First-principles data

Crystal; Space group; Theory; Density of states within about 0.4 eV of the Fermi level [states/eV per atom]
LaSiZn; P-6m2, No. 187; DFT-HSE06; 0.504